| Formula | Symmetry | Case | Method | Polarization extinction ratio (PER) of the wire grid at 380 nm [dB] | TM transmittance of the wire-grid polarizer at 380 nm [%] |
|---|---|---|---|---|---|
| Sr3In4Ga2As6 | P63mc | gap: HSE06, wavelength: 380, period: 104, width: 31, height: 156 | Meep, on r²SCAN with the gap of HSE06 | 52.0 | 57 |